[GGA-PBEsol] Ti3Fe2Zn (space group No. 123): electronic DOS in a window of about ±0.4 eV centered on the Fermi energy = 0.645 states/eV per atom
[MS-PBEl] BaBeSi (space group No. 62): electronic DOS in a window of about ±0.4 eV centered on the Fermi energy = 0.246 states/eV per atom